DFT results

Within r²SCAN, an O atom (bonded to 2 In and 1 Ga; 3.04 Å from the defect) at an O vacancy holding one H (charge -1; as H on metal; the missing O was bonded to 2 In and 1 Ga; nearest metals In at 1.6 Å, In at 2.0 Å, In at 2.9 Å, In at 3.5 Å and Ga at 3.5 Å) in low-density a-InGaZnO4 model with ρ = 5.24 g·cm⁻³ (remark: such values missed their lab check; a learned potential made the glass; metals trap two of the electrons, and in HSE06 such forms are almost never as stable as charge +1) is found to have a ¹⁷O C_Q of 3.64 MHz and an EFG tensor asymmetry of 0.28.